GaAlS3 [Cmc21, orthorhombic] / MACE-MPA-0+D3(BJ) (machine-learned potential) / E_f -0.98 eV per atom
MoMnFeZn [F-43m, cubic], lattice parameters set to MoMnFeAl values / r2SCAN+SOC (remark: doubtful) / magnetic moment 1.22 μB per atom
FeNi2Ga [Fm-3m], spins up-up-down-down / optB86b-vdW / electronic density of states near the Fermi level (within about 0.4 eV) 1.062 states/eV per atom / largest local spin magnetic moment μ_spin 2.696 Bohr magnetons / total energy with respect to the ferromagnetically initialised state 79.86 meV per Fe atom
MgCd2Zn3S6 [P3m1], -1% biaxial strain in the (11-20) plane / DFT-PBEsol / computed band-gap energy 1.41 eV
Zr4CdC3 [P63/mmc, hexagonal] / PET-OMAD-S (machine-learned potential) / elastic constant C44 49.88 GPa / Hill-averaged Poisson ratio 0.267 / aggregate compressional wave velocity VP 5.620 km/s / polycrystalline transverse sound velocity 3.168 km/s / Debye temperature ΘD from the average sound velocity 422.0 K
HfZrSiGe [P21/m, monoclinic] / PET-OMat-S (machine-learned potential) (remark: without LO-TO splitting) / top zone-centre optical mode 372 cm^-1
Pt5Sn2 [P4/mmm, tetragonal] / SG4 / electronic density of states near the Fermi level (within about 0.2 eV) 0.199 states/eV per atom
FeCoIn [I4mm] / DFT (LDA) / magnetic moment 1.23 μB per atom
full-Heusler MnRu2Sb / r2SCAN-L / E_f -0.17 eV per atom
Fe2Co3Ni4 [C2/m, monoclinic] / SevenNet-0 (machine-learned potential) / bulk modulus 145 GPa
NbZrInAl [P4mm, tetragonal] / PET-OMAD-S (machine-learned potential) / frequency of the lowest Γ-point optical mode (negative values denote imaginary frequencies) 104.7 cm^-1
NbMo2O8 [P-3m1], on the lattice of CrMo2O8 / PBEsol+DMFT / largest long-lived d-shell local moment in the paramagnetic state 0.164 Bohr magnetons / largest instantaneous d-shell magnetic moment 1.397 Bohr magnetons / ratio of the quasiparticle effective mass to the band mass 1.056